Simulation summary

r²SCAN predicts that Ca5InAl5 [P-6m2] has a ρλ along the worst axis of 27.7 ×10⁻¹⁶ Ω m².
r²SCAN predicts that monoclinic MnNi4Rh [C2/m] has an E_form of -0.10 eV atom⁻¹.
r²SCAN gives tetragonal La2MnPt9 [P4/mmm] a Bader partial charge averaged over La sites of 1.57 e, a Bader partial charge averaged over Mn sites of 1.13 e and a Bader partial charge averaged over Pt sites of -0.48 e.
r²SCAN+rVV10 predicts that rhombohedral K3Er3ZrS8 [R-3m] has an absolute value of the nuclear quadrupole coupling constant of zirconium of 4.83 MHz and a highest pure quadrupole resonance frequency of zirconium of 1.45 MHz.
r²SCAN predicts that tetragonal LaMg2PtGa [I4mm] has a plasma energy ħω_p of 5.00 eV, a Fermi-surface rms average of vF of 5.91 ×10⁵ m/s, a λ × ρ0 of 12.0 ×10⁻¹⁶ Ω m², a minimum unscreened plasma frequency of 4.46 eV, a maximum plasma energy ħω_p of 5.25 eV and a resistivity–mean free path product along the best axis of 10.5 ×10⁻¹⁶ Ω m².
r²SCAN predicts that orthorhombic SrLaRh2Ga4 [Amm2] has a Sr 4d partial density of states at the Fermi level per eV per Sr atom of 0.29, a La 5d partial density of states at the Fermi level per eV per La atom of 0.57, a La 4f partial density of states at the Fermi level per eV per La atom of 0.077, a Rh 4d partial density of states at the Fermi level per eV per Rh atom of 0.41, a Ga 4s partial density of states at the Fermi level per eV per Ga atom of 0.050 and a Ga 4p partial density of states at the Fermi level per eV per Ga atom of 0.37.
r²SCAN predicts that ErPt2Si2 [I4/mmm] has a spectral width of the indefinite-permittivity range of 0.00 eV and a ⟨ε2^inter⟩ (800–2500 nm) of 30.
r²SCAN+U predicts that FeRh2O6 [P-31m] has a modulus of elasticity in shear of 76.8 GPa, a Young modulus of 203 GPa, a Poisson's ratio ν of 0.32, a crystallographic density Dx of 6.36 g/cc, a K of 185 GPa and a Ranganathan–Ostoja-Starzewski anisotropy index of 0.67.